L12 Pd3Sn [Pm-3m, #221], Mg replacing Sn, 1 in 8 by HSE06 hybrid DFT → theoretical highest occupied to lowest unoccupied eigenvalue gap 0.000 eV